DFT results

Ni$_8$Si (space group I4/mmm), neutral Ni vacancy (VNi) (next to 11 Ni and 1 Si), Ni-rich case, periodic cell with 27 atoms
functional: r2SCAN+rVV10
remark: doubtful: it includes the strain energy of another functional's geometry
formation energy E$_f$: 1.89 eV

Pd$_6$BaSb$_4$ (space group P$\bar{6}$m2), neutral Sb antisite on the Pd site (SbPd) (6-fold site), 33-atom simulation cell, with respect to the elemental phases
functional: PBEsol
formation energy E$_f$: 1.42 eV

BiTlLiCs (space group R3m), neutral Li vacancy (VLi), 32-atom simulation cell, with respect to the elemental phases
functional: PBEsol
formation energy E$_f$: 1.08 eV

Ge7SiC4 (space group P3m1), neutral C vacancy (site 1 of 4), 36-atom cell, from the pure elements
functional: PBEsol
formation energy E$_f$: -3.50 eV

ZrTi3Fe4 (space group P4/mmm), neutral Fe vacancy, 32-atom cell, from the pure elements
functional: r2SCAN-L
remark: doubtful: it includes the strain energy of another functional's geometry
formation energy E$_f$: 1.32 eV

Al$_3$PdHf$_2$ (space group P6$_3$/mmc), neutral Al antisite on the Hf site (AlHf), 36-atom simulation cell, with respect to the elemental phases
functional: HSE06
remark: doubtful: it includes the strain energy of another functional's geometry
formation energy E$_f$: 0.67 eV

InCo$_2$Sc (space group P4/mmm), neutral In vacancy (VIn), 32-atom simulation cell, with respect to the elemental phases
functional: PBEsol
formation energy E$_f$: 3.50 eV

ZrYB$_4$ (space group P6/mmm), neutral B vacancy (VB), 24-atom simulation cell, with respect to the elemental phases
functional: OFR2
remark: doubtful: it includes the strain energy of another functional's geometry
formation energy E$_f$: 3.38 eV